First-principles data

We ran ωB97X-D3(BJ) on gaseous SeS2⁺ (doublet, rearranged, cation of: selenium disulfide) and found that its minimum Se-S distance is 2.222 Å and its θ(S–Se–S) is 52 degrees.